Computed values

compound  system  theory  remark  transition-state energy (relative to the separated reactants) [eV]  activation barrier (from the adsorbed state) [eV]  reaction energy (from the separated reactants to the adsorbed products) [eV]  reaction energy (from the separated reactants to the separated products) [eV]
amorphous SiO₂ with 4.1×10¹⁴ OH/cm²  reaction [C2H3O2]* + Hf(OtBu)4 → OtBu* + [C2H3O2]Hf(OtBu)3 (Hf(OtBu)4 = tetrakis(tert-butoxo)hafnium) at a full inhibitor layer of acetic acid (bound by AcOH + OH* → C2H3O2* + H2O; 3.4 per nm²), less one molecule per cell,, 1.45 nm² supercell  optB88-vdW//r2SCAN+rVV10  not checked against measurements; one patch of a glass that a learned potential made; the slab has a lower form  -0.60  0.85  -0.79  -0.57